DFT results

C2Cl4N3P (space group Cmcm); r2SCAN+rVV10; hole effective mass (harmonic mean over directions): 1.758 m_e